With HSE06-D3(BJ)//r²SCAN+rVV10 with a ωB97M-V cluster correction, we obtain for the etch step (*Ge)(*GeH)Ge(OH)2 + H2O(g) + H2O(g) → (*Ge)Ge(OH)3 + *GeH2 + H2O(g) (H2O breaking the Ge-Ge chain bond, with a second H2O as the proton's relay; once the site has reacted with 1 H2O) on Ge(110) with a single hydrogen atom chemisorbed on each first-layer germanium atom (periodic slab with a lateral area of 1.36 nm²) (remark: not checked against measurements) a total adsorption energy of the two co-adsorbed reactants (negative for exothermic adsorption) of -0.93 eV, a reaction energy from separated reactants to separated products of 0.52 eV, a relative energy of the adsorbed product state (separated reactants = 0) of 0.19 eV and an energy required to desorb the volatile reaction product of 0.33 eV.